{"formula": "Mg3ZnO4", "sg": "Pm-3m", "case": "neutral Mg vacancy, 32-atom cell, from the pure elements", "xc": "DFT-LDA", "remark": "doubtful: it includes the strain energy of another functional's geometry", "E_f [eV]": 8.64}
{"formula": "cubic diamond (C)", "xc": "GGA-PBE", "computed energy band gap [eV]": 4.12, "experiment": "band gap = 5.47 eV (diamond, 300 K)"}
{"formula": "orthorhombic RhIrO₄(100)", "sg": "Cmmm", "case": "12.8 Å film", "xc": "revPBE", "workfunction [eV]": 6.19}
{"formula": "tetragonal Hf₂Au", "sg": "I4/mmm", "case": "substitutional zirconium impurity at the hafnium site, under -0.75% of biaxial strain in the (001) plane, 1 in 18", "xc": "GGA-PBE", "remark": "doubtful: it includes the strain energy of another functional's geometry", "substitutional energy [eV]": 0.05}
{"formula": "CoTi", "case": "(110) film, about 8 Å thick, with Al for the outermost Ti", "xc": "DFT-LDA", "net magnetization [Bohr magnetons per atom]": 0.00}
{"formula": "triclinic NbTa₂TiO₈", "sg": "P1̄", "xc": "GGA-PBEsol", "remark": "doubtful: the cell and its end members may not have kept one structure", "formation energy referenced to the C2/m phases of NbTi₃O₈ and NbTa₃O₈ [meV per atom]": -14.40}
{"formula": "monoclinic Ga₃AlGeO₈", "sg": "Cm", "case": "neutral interstitial hydrogen, 26-atom cell, from the pure elements", "xc": "DFT-LDA", "remark": "doubtful: it includes the strain energy of another functional's geometry", "E_f [eV]": 1.17}
{"formula": "AlB2-type ZrB₂(112̄0)", "case": "7.9 Å film", "xc": "r²SCAN", "mean density of states in a window of roughly ±0.2 eV centred on E_F [states/eV per atom]": 0.393}
{"formula": "cubic WAl₁₂", "sg": "Im3̄", "case": "neutral aluminum self-interstitial, 26-atom cell, Al-rich", "xc": "GGA-PBEsol", "remark": "doubtful: it includes the strain energy of another functional's geometry", "E_f [eV]": 1.90}
{"formula": "monoclinic SrCaCd₄Sb₄(010)", "sg": "C2/m", "case": "7.0 Å film", "xc": "AM05", "conduction band minimum below the vacuum level [eV]": 3.32}
{"formula": "MoCrO4", "sg": "Cmmm", "case": "(100) surface, 13.0 Å film", "xc": "PET-OMat-S (machine-learned potential)", "remark": "not the ground state", "surface energy γ [J/m²]": 1.77}
{"formula": "orthorhombic Nb₄AsP₃", "sg": "Pmm2", "case": "substitutional silicon impurity at the arsenic site, 1 in 4", "xc": "GGA-PBE", "unit-cell edge length a [angstrom]": 3.361, "b-axis length [angstrom]": 3.386, "unit-cell parameter c [angstrom]": 11.49, "average distance from the dopant site to its 6 nearest neighbors [angstrom]": 2.589, "ΔV_atom/V_atom [%]": -0.255}